Computed values

Task: estimate the AM05 result for triclinic CdMg₂As₂O₈ (P1̄) (cell parameters taken from Mg₂CuAs₂O₈).
Answer: directionally averaged hole effective mass (harmonic mean) 2.490 m0

Task: estimate the r2SCAN+D4 result for triclinic C₁₂H₁₀CuN₁₂ (P1̄).
Answer: directionally averaged hole effective mass (harmonic mean) 3.404 m0 and maximum site-projected spin moment 0.679 μ_B

Task: estimate the r2SCAN result for AuP3O8 (C2/m) (remark: doubtful: two programs disagree under PBEsol).
Answer: directionally averaged hole effective mass (harmonic mean) 5.789 m0

Task: estimate the r2SCAN result for Mg2YBiO6 (R3) (remark: doubtful).
Answer: directionally averaged hole effective mass (harmonic mean) 3.702 m0

Task: estimate the SOGGA result for rhombohedral Al₃Ga₄As₇ (R3) (under 4 GPa pressure).
Answer: directionally averaged hole effective mass (harmonic mean) 0.178 m0

Task: estimate the r2SCAN+D3(BJ) result for monoclinic C₅H₈S₃ (C2/c).
Answer: directionally averaged hole effective mass (harmonic mean) 2.695 m0

Q: What does PBEsol give for monoclinic NbIn₂SbO₈ (P2) (remark: doubtful)?
A: The directionally averaged hole effective mass (harmonic mean) is 1.857 m0.

Q: What does GLLB-SC give for CsBrCl2 (P63/mmc) (+1% biaxial strain in the (0001) plane) (remark: doubtful)?
A: The directionally averaged hole effective mass (harmonic mean) is 2.859 m0.

Q: What does GAM give for triclinic bismuth diselenide (BiSe₂) (P1̄)?
A: The directionally averaged hole effective mass (harmonic mean) is 0.367 m0.

Task: estimate the rev-vdW-DF2 result for monoclinic ordered W₀.₇₅Mo₀.₂₅SeTe (Cm) (+2% uniaxial strain parallel to [100]) (remark: doubtful).
Answer: directionally averaged hole effective mass (harmonic mean) 0.593 m0

Q: What does vdW-DF3-opt1 give for monoclinic BiInSb₂S₃Te₃ (Cm) (Cm-ordered, unlike-pair fraction 100%)?
A: The directionally averaged hole effective mass (harmonic mean) is 0.305 m0.

Q: What does r2SCAN give for monoclinic NbCa₂N₃ (C2/c) ((010) in-plane biaxial strain of -3%, no out-of-plane cell relaxation)?
A: The directionally averaged hole effective mass (harmonic mean) is 1.597 m0, the strain energy per atom is 19.84 meV/atom and the mean in-plane stress σ∥ (positive = tensile) is -6.820 GPa.

Q: What does HSE06+D3 give for CO2 (Pa-3) (remark: doubtful)?
A: The directionally averaged hole effective mass (harmonic mean) is 5.047 m0.

Q: What does optPBE-vdW give for orthorhombic LiK₂Sb (Cmcm)?
A: The directionally averaged hole effective mass (harmonic mean) is 1.607 m0, the modulus of rigidity (Hill average) is 8.77 GPa, the Young's modulus (Voigt–Reuss–Hill average) is 22.11 GPa, the Poisson's ratio (Hill) is 0.260 and the isotropic aggregate VP is 3.359 km/s.

Q: What does TM give for monoclinic C₂H₄O₂SSe (Pc) (under 6 GPa pressure)?
A: The directionally averaged hole effective mass (harmonic mean) is 1.166 m0.

Q: What does r2SCAN+D3(BJ)-ATM give for monoclinic C₅H₅ClIP (P2₁/m) (remark: doubtful)?
A: The directionally averaged hole effective mass (harmonic mean) is 2.314 m0.

Q: What does MS2 give for hexagonal sodium metaaluminate (NaAlO₂) (P6₃/mmc) (cell parameters taken from AgAlO₂)?
A: The directionally averaged hole effective mass (harmonic mean) is 1.041 m0.

Q: What does PBEsol give for MgHgZnS3 (Imm2)?
A: The directionally averaged hole effective mass (harmonic mean) is 0.381 m0.

Q: What does PBEsol give for tetragonal CoLi₅SeO₂ (P4/mmm) (remark: doubtful)?
A: The directionally averaged hole effective mass (harmonic mean) is 3.163 m0.

Q: What does r2SCAN+D3(BJ) give for Lu2CCl2 (R-3m) (+1% uniaxial strain along [1-100])?
A: The directionally averaged hole effective mass (harmonic mean) is 1.027 m0, the strain energy per atom is 0.754 meV/atom and the σ_uniaxial (tensile > 0) is 1.520 GPa.

Task: estimate the LMBJ result for monoclinic C₆FCl₂N₃O₆ (C2) (under 1.5 GPa pressure) (remark: doubtful).
Answer: directionally averaged hole effective mass (harmonic mean) 5.091 m0

Task: estimate the SOGGA11 result for monoclinic PS₃F (Pc).
Answer: directionally averaged hole effective mass (harmonic mean) 1.644 m0

Task: estimate the r2SCAN+D3(BJ)-ATM result for triclinic C₆H₆In₂F₂O₄ (P1̄) (under 0.5 GPa pressure) (remark: doubtful).
Answer: directionally averaged hole effective mass (harmonic mean) 3.292 m0

Q: What does PBEsol give for monoclinic K₂TeBr₄I₂ (C2/m) (-2% (010) biaxial strain)?
A: The directionally averaged hole effective mass (harmonic mean) is 0.881 m0, the strain energy per atom is 2.024 meV/atom and the mean in-plane stress σ∥ (positive = tensile) is -0.431 GPa.